CsCuO (space group No. 139) | PBEsol | formation energy -0.98 eV atom⁻¹
Mg5SeTe4 (space group No. 82) | LDA (remark: doubtful: it includes the strain energy of another functional's geometry) | formation energy -0.91 eV atom⁻¹
Cd2AsBr (space group No. 166) | PBEsol (remark: doubtful: it includes the strain energy of another functional's geometry) | formation energy -0.29 eV atom⁻¹
BiInO2Se (space group I4mm) | SevenNet-0 (machine-learned potential) | formation energy -1.06 eV atom⁻¹
GeBi2In2Te7 (space group P-3m1) | LDA (remark: doubtful: it includes the strain energy of another functional's geometry) | formation energy -0.18 eV atom⁻¹
InAuSe (space group No. 123) | PBE | formation energy 0.10 eV atom⁻¹
W3P (space group I-42m) | r2SCAN | formation energy -0.11 eV atom⁻¹
Nb3Si3C5 (space group No. 8) | PBEsol | formation energy 0.02 eV atom⁻¹
NiTiO2Br2, sheet | RPBE (remark: doubtful: it includes the strain energy of another functional's geometry) | formation energy -1.42 eV atom⁻¹
TiCr2NbO8 (space group No. 65) | r2SCAN | formation energy -2.71 eV atom⁻¹
SnSi3C2Ge2 (space group No. 35) | SCAN (remark: doubtful: it includes the strain energy of another functional's geometry) | formation energy 0.39 eV atom⁻¹
In2AlAsSb2 (space group No. 156) | PBEsol | formation energy -0.09 eV atom⁻¹